Computed values

| Crystal | Case | Functional | Remark | Result |
|---|---|---|---|---|
| scandium and tantalum co-doped tetragonal-phase Hf0.5Zr0.5O2 (P42/nmc), at 6.25% and 6.25% of cation sites, respectively | zero external stress, random alloy modelled by one Hf14Zr14Sc2Ta2O64 SQS | DFT-HSE06 | the same calculation in r2SCAN+rVV10 missed its lab check | tr(ε^S)/3 (static, relative) 62.1; lowest eigenvalue of the clamped static dielectric tensor 18.5; intermediate principal value of the clamped static dielectric tensor 77.6; largest principal static dielectric constant at fixed strain 90.0 |
| initially unpassivated iridium (111) surface with chlorine adsorbed to an areal density of 15.7 atoms/nm² | removal of one surface atom as IrCl2(g), simulation cell with a 0.76 nm² cross-section parallel to the surface | r2SCAN+rVV10 | not checked against measurements; a rebuilt layer, which a real surface needn't reach; an upper bound | E_rem, lowest value among the sites found, any ligands sourced from the surface 3.32 eV |
| gas-phase dissociation AlEt⁺ → Al + C2H5⁺ | - | ωB97M-V//ωB97X-D3(BJ) | not checked against measurements | dissociation energy at 0 K 3.39 eV |
| clean Ru(0001) surface | band of the rock of CH3 bonded to Ru and Si (the 2nd highest in wavenumber of 3 such; one mode per cell) at the reacting site before the step Cl* + SiMe3* → SiMe3Cl (earlier: SiMe3Cl dissociates at its bond to Cl), cell covering 1.0 square nanometres | DFT-PBEsol | such values missed their lab check in r2SCAN+rVV10 | harmonic vibrational wavenumber ν̃ 731 1/cm |
| the gas-phase reaction SiI2(CH3)2 → SiI(CH3)2 + I | - | a collision-limit estimate on ωB97M-V//PBE0-D3(BJ) with Lindemann falloff | not checked against measurements | log k upper limit (base 10, k in s⁻¹) at 300 °C and 100 Pa N2 -11.4 |
| bond cleavage in Ta(NH3)Cl4* yielding Ta(NH3)Cl3* + Cl* on ε-TaN(10-11) terminated by N atoms | - | rev-vdW-DF2 | this method puts whole depositions too far uphill | reaction energy with each species adsorbed separately -1.08 eV |
| Si2H6* → SiH3SiH2* + H* on the Si-terminated NiSi2(111) surface | - | optB88-vdW//rev-vdW-DF2 | not checked against measurements | reaction energy with each species adsorbed separately -0.74 eV |
| elemental silicon (Si) | substitutional Zn adjacent to a Si vacancy (Zn_Si–Va_Si), lowest-energy structure taken separately for each charge | DFT-HSE06 | - | ε(0/-) − E_v 0.73 eV; pressure dependence of the (0/-1) level above E_V, d(E_T − E_V)/dP 0 meV/GPa; pressure coefficient of the (0/-1) transition level relative to the conduction band, as depth below the CBM -17 meV/GPa |